Simulation summary

BiSb11Te12 (space group P-3m1), middle pair; HSE06+D3(BJ) (remark: doubtful: it includes the strain energy of another functional's geometry); pair binding energy (negative = bound) -0.008 eV
YNiP₂ (space group I4̄m2); MACE-MPA-0 (machine-learned potential); heat of formation -1.0 eV per atom
TiMnSb (space group P4/nmm); HSE06 hybrid DFT; D(E) averaged from about 0.2 eV below to about 0.2 eV above EF 0.259 states/eV per atom
Sc₂Cu₂Sn (space group Cmmm); r2SCAN+SOC; D(E) averaged from about 0.2 eV below to about 0.2 eV above EF 0.726 states/eV per atom
CaCuPtGe₂ (100) (space group I4̄m2), 4.2 Å thin film; r2SCAN+SOC (remark: doubtful: it includes the strain energy of another functional's geometry); surface energy per unit area 0.9 J/m^2
InAl₂As₃ (space group Cc), substitutional Pb on the Al site (site 1 of 2), sublattice concentration 1/12; r2SCAN meta-GGA (remark: doubtful); substitution energy E_sub 2.1 eV
SnPbSi₆C₄Ge₄ (space group Amm2); MS2; D(E) averaged from about 0.4 eV below to about 0.4 eV above EF 0.231 states/eV per atom
Sr3PdP4 (space group Immm), Na substituting for Sr (8-fold site), 1 in 12; DFT-LDA (remark: doubtful: it includes the strain energy of another functional's geometry); substitution energy E_sub 2.0 eV
Ga3AlP3Sb (space group R3m), (11-20) surface, 7.9 Å film; HSE06 hybrid DFT; average nearest-neighbor distance 2.376 Å; slab thickness between the outermost nuclei 7.290 Å; separation of the closest pair of atoms 2.319 Å
HfTiVSe₆ (space group Cm), freestanding sheet, 2 layers thick; HISS; largest local spin magnetic moment μ_spin 1.825 μ_B
ordered MnP₀.₂₅As₀.₇₅ (space group Pm), substitutional Fe on the Mn site (site 2 of 4), sublattice concentration 1/16; DFT (PBEsol); substitution energy E_sub 0.1 eV
TaPd (100) (space group P4/nmm), 8.2 Å thin film; rVV10 (remark: doubtful: it includes the strain energy of another functional's geometry); surface energy per unit area 2.6 J/m^2
SrPdTe (space group I41md); DFT (PBEsol); volume per atom 26 A^3/atom
Sc2In3N5 (space group R3m), neutral In vacancy (site 1 of 3), 30-atom cell; DFT-LDA; total magnetic moment per cell 3 μ_B; largest local spin magnetic moment μ_spin 0.841 μ_B
AgInGeS₄ (space group I4̄), substitutional Cl on the S site, sublattice concentration 1/20; HSE06 hybrid DFT; computed widest gap in the density of states around EF 1.212 eV; computed HOMO-LUMO energy gap ΔEHL 1.212 eV; total magnetic moment per cell 1 μ_B; largest local spin magnetic moment μ_spin 0.239 μ_B
TaMo₄CN₄ (space group P3m1), neutral vacant N site (site 3 of 4), supercell of 40 atoms; r2SCAN meta-GGA; average displacement of first-nearest-neighbor atoms away from the defect site -0.006 Å; largest displacement magnitude among host-lattice atoms 0.094 Å
Mg₂Ti₄CN (space group P3̄m1); OFR2; D(E) averaged from about 0.4 eV below to about 0.4 eV above EF 0.687 states/eV per atom
Y₆CoCu₅ (space group C2/m), substitutional Au on the Cu site (site 2 of 3), sublattice concentration 1/10; BEEF-vdW; substitution energy E_sub -1.0 eV
Fe₆Co (0001) (space group R3̄m), 11.3 Å thin film; HSE06 hybrid DFT; work function φ 3.4 eV
MnTeMoO₆, neutral vacant Mn site in a sheet, supercell of 36 atoms; HISS (remark: doubtful); ionization energy 8.3 eV
Co₃Ga₂Ge (space group Cmmm); r2SCAN meta-GGA; D(E) averaged from about 0.4 eV below to about 0.4 eV above EF 0.375 states/eV per atom; spin polarization P close to the Fermi level 21.47 %; largest local spin magnetic moment μ_spin 0.740 μ_B
Pb₃SnSe₄ (100) (space group I4/mmm), 15.2 Å thin film; r2SCAN meta-GGA; ionization energy 4.2 eV
Ti2CrZn (space group P4/mmm), (110) surface, 10.8 Å film; DFT (PBEsol); surface energy per unit area 2.3 J/m^2
CdInPSe (112̄0) (space group R3m), 8.4 Å thin film; vdW-DF (remark: doubtful: it includes the strain energy of another functional's geometry); surface energy per unit area 0.5 J/m^2
SrYCuS₃ (space group P2₁/m), neutral vacant S site (next to 2 Sr and 3 Y), supercell of 36 atoms; r2SCAN+D3(BJ)-ATM; computed widest gap in the density of states around EF 0.718 eV; computed HOMO-LUMO energy gap ΔEHL 0.079 eV
ScPt6Zn (space group P4/mmm), Mg substituting for Zn, 1 in 4; HSE06 hybrid DFT; D(E) averaged from about 0.4 eV below to about 0.4 eV above EF 0.564 states/eV per atom
Sn₃Te (space group P4/mmm), substitutional Sb on the Sn site (next to 4 Sn and 2 Te), sublattice concentration 1/24; r2SCAN+SOC (remark: doubtful: it includes the strain energy of another functional's geometry); substitution energy E_sub 0.1 eV
K₂WO₃S (space group P1̄), substitutional Ta on the W site, sublattice concentration 1/4; r2SCAN meta-GGA; total magnetic moment per cell 1 μ_B; largest local spin magnetic moment μ_spin 0.438 μ_B
HfSnSSe₃ (space group P1), substitutional Sb on the Se site (site 2 of 3), sublattice concentration 1/18; rVV10 (remark: doubtful: a label or description may not fit the structure that was computed); average bond length at the dopant site (3 nearest neighbors) 2.712 Å
AgAlTe2 (space group I-42d), In substituting for Ag, 1 in 8; DD-r2SCANH; computed widest gap in the density of states around EF 0.661 eV; computed HOMO-LUMO energy gap ΔEHL 0.604 eV; vs experiment: undoped AgAlTe2 (chalcopyrite, I-42d): band gap 2.35 eV
W₆Mo (space group Fmmm); EAM (force field); compression modulus 305 GPa
CuBiO3, (001) film, about 13 Å thick (on the ordered crystal's own axes); HSEsol+SOC; CBM depth below vacuum 4.6 eV